First-principles data

crystal & symmetry & system & measured & theory & remark & result \\
\hline
Cd2HgZn2Te5 & No. 8 & - & - & Stillinger-Weber (force field) & - & bulk modulus 48 GPa \\
beta-titanium(III) chloride & - & neutral vacant Ti site (Va_Ti), 24-site supercell & - & PBE+D3(BJ) & doubtful: the average over energy may be far from the value at the Fermi level itself, and can even change the other way & density of states within about 0.4 eV of the Fermi level 0.108 states/eV per atom \\
TaWMo3 & Cm & - & - & PET-OMat-S (machine-learned potential) & - & volume 16 Å³ per atom \\
Hf3SeS5 & No. 157 & 2D sheet, 1 monolayer & - & LDA & - & electron affinity 5.4 eV \\
In6Te3SeS2 & - & 2D sheet & - & r2SCAN+D3(BJ) & doubtful: it includes the strain energy of another functional's geometry & energy of mixing from In2TeSe and In2TeS as such sheets -1.018 meV/atom \\
LiAg3O2 & No. 72 & neutral vacant Ag site (Va_Ag) (4-fold site), supercell size: 24 atoms, reference: pure elements & - & LDA & doubtful: it includes the strain energy of another functional's geometry & defect formation energy 1.5 eV \\
ZnPb3 & Pm-3m & - & - & PBEsol & - & highest zone-centre vibration of the computed cell 82.87 cm⁻¹ \\
AlB3P4 & No. 215 & - & - & CHGNet 0.3.0 (machine-learned potential) & - & energy of mixing from BP and AlP in the F-43m structure 110.3 meV/atom \\
Pb4SSe2Te & No. 8 & - & - & rev-vdW-DF2 & - & lattice constant a 12.10 Å; lattice constant b 4.300 Å; lattice constant c 9.089 Å; density 8.049 g/cm³; mean distance to the nearest neighbour 2.851 Å; β of the conventional cell 90.76 ° \\
GaAl3As3Sb & R3m & - & - & PBEsol & - & theoretical widest gap near the Fermi level 0.529 eV; theoretical gap between filled and empty levels 0.529 eV \\
Sr2Pd2In & C2/c & - & - & r²SCAN & - & energy of formation -0.7 eV per atom \\
WMo & No. 65 & (100) surface, film 9.4 angstroms in thickness & - & PBE & - & density of states within about 0.2 eV of the Fermi level 1.001 states/eV per atom \\
full-Heusler Co2FeSi & - & neutral vacant Fe site (Va_Fe), supercell size: 32 atoms, reference: pure elements & - & MACE-MPA-0 (machine-learned potential) & - & defect formation energy 0.7 eV \\
CoNi2Al3 & No. 164 & - & - & MACE-MPA-0 (machine-learned potential) & - & energy of formation -0.6 eV per atom \\
AsSbS3 & No. 12 & - & - & r2SCAN+D3(BJ) & - & mean electron mass 0.31 electron masses \\
AgInS2 & P3m1 & (11-20) surface, 8.2 Å film & - & PBEsol & - & surface energy 0.2 J/m² \\
Ta2TiC3 & No. 71 & - & - & PBE & - & lattice constant a 3.140 Å; lattice constant b 4.431 Å; lattice constant c 9.409 Å; density 11.31 g/cm³; mean distance to the nearest neighbour 2.206 Å; shortest distance between two atoms 2.204 Å \\
HfZr3Si4S4 & No. 107 & - & - & B3LYP & doubtful: it includes the strain energy of another functional's geometry & energy of mixing from ZrSiS and HfSiS in the P4/nmm structure 4.591 meV/atom \\
Zr2GeSiO8 & No. 82 & - & - & PBEsol & - & volume 10 Å³ per atom \\
ReP3 & No. 62 & - & - & PET-OMAD-S (machine-learned potential) & - & energy of formation -0.4 eV per atom \\
CrNbS2Se2 & No. 10 & 2D sheet, 1 monolayer & - & rev-vdW-DF2 & - & theoretical band gap 0.0 eV \\
geikielite (magnesium metatitanate) & - & - & band gap = 3.7 eV (298 K) & PBE & - & theoretical widest gap near the Fermi level 3.608 eV; theoretical gap between filled and empty levels 3.608 eV \\
InAlO3 & No. 161 & - & - & r2SCAN+D4 & - & theoretical band gap 3.1 eV \\
NbVO5 & No. 8 & (010) surface, film 7.4 angstroms in thickness & - & r2SCAN+D3(BJ)-ATM & - & surface energy 0.6 J/m² \\
Mg3STe2 & No. 156 & (11-20) surface, film 6.5 angstroms in thickness & - & r²SCAN & - & electron affinity 3.1 eV \\
W2S3Se & No. 25 & Re on the W site (Re_W) (site 3 of 4), 1-in-8 replacement & - & r2SCAN+D3(BJ) & - & substitution energy 1.9 eV \\
PtPdSi2 & No. 26 & neutral B interstitial (B_i), supercell size: 32 atoms, reference: pure elements & - & PBE & - & defect formation energy 2.6 eV \\
γ-GaSe & R3m & sheet, 4 layers & GaSe (phase not stated): ionisation energy = 5.4 eV & HSE06@PBE & doubtful & ionization potential 5.6 eV \\
Pt2Al3 & No. 164 & Ga on the Al site (Ga_Al) (6-fold site), 1-in-18 replacement & - & PBE & - & substitution energy 0.7 eV \\
cubic boron nitride (BN) & #216 & Zn at the B position, 12.5% Zn doping & - & B3LYP & doubtful & net spin moment of the cell 0.030 μB; largest spin moment on one atom 0.006 μB \\
beta-NaFeO2-type magnesium silicon nitride & - & neutral native Mg interstitial (Mg_i), supercell size: 32 atoms, reference: pure elements & - & SevenNet-0 (machine-learned potential) & - & defect formation energy 4.9 eV \\
MgSiO3 & - & (100) film, about 12 Å thick (on the ordered crystal's own axes), with S for the outermost O & - & vdW-DF-C09 & - & ionization potential 5.9 eV \\